{"formula": "LaPtIn4", "sg": "Cmcm", "xc": "r²SCAN", "formation energy per atom [eV per atom]": -0.7}
{"formula": "Ba3SrTa2O9", "sg": "P63/mmc", "xc": "HSE", "formation energy per atom [eV per atom]": -3.1}
{"formula": "Ba2In2Bi3", "sg": "Cmcm", "xc": "r²SCAN", "formation energy per atom [eV per atom]": -0.6}
{"formula": "Ca2Cu3AlGe4", "sg": "C222", "xc": "r²SCAN", "formation energy per atom [eV per atom]": -0.4}
{"formula": "TlPO4", "sg": "Cmcm", "xc": "r2SCAN+rVV10", "formation energy per atom [eV per atom]": -1.8}
{"formula": "ErCuO2", "sg": "R-3m", "xc": "HSE", "formation energy per atom [eV per atom]": -2.6}
{"formula": "CdIn2Se4", "sg": "I-42m", "xc": "r2SCAN+rVV10", "formation energy per atom [eV per atom]": -0.7}
{"formula": "zinc-blende BeS", "xc": "r2SCAN+rVV10", "formation energy per atom [eV per atom]": -1.2, "expt.": "formation enthalpy -238 kJ/mol (298 K)"}
{"formula": "NaMgVO4", "sg": "Pnma", "xc": "r2SCAN+U", "formation energy per atom [eV per atom]": -2.6}
{"formula": "MgHgCd2S4", "sg": "I-42m", "xc": "r²SCAN", "formation energy per atom [eV per atom]": -0.9}
{"formula": "Rb2AlH2F3", "sg": "Cmmm", "xc": "r²SCAN", "formation energy per atom [eV per atom]": -2.2}
{"formula": "LiSc3Ru2", "sg": "P4/mmm", "xc": "r²SCAN", "formation energy per atom [eV per atom]": -0.5}
{"formula": "Zn3(AsO4)2", "sg": "P21/c", "xc": "HSE", "formation energy per atom [eV per atom]": -1.5}
{"formula": "Nb2Te", "sg": "C2/m", "xc": "r²SCAN", "formation energy per atom [eV per atom]": -0.3}
{"formula": "B6P", "sg": "R-3m", "xc": "r²SCAN", "formation energy per atom [eV per atom]": -0.3, "expt.": "formation enthalpy -129.7 kJ/mol (298 K, from white phosphorus; uncertainty up to 25 kcal/mol; assumed Debye temperature used, vapour equilibrium)"}
{"formula": "TbAg3Te3", "sg": "R-3", "xc": "r2SCAN+rVV10", "formation energy per atom [eV per atom]": -0.6}